{"compound": "AlEt3 adsorbed on bare amorphous InGaZnO4", "system": "coverage 0.86 per nm², intact", "method": "ωB97M-V//r2SCAN+rVV10", "remark": "not checked against measurements; one small patch, and a learned potential made the glass; counts from the monomer, though the vapour can be largely dimers; at best metastable, as a reacted form is lower in r2SCAN+rVV10", "adsorption energy, defined as E(adsorbate/surface) − E(surface) − E(free adsorbate) [eV]": -2.77}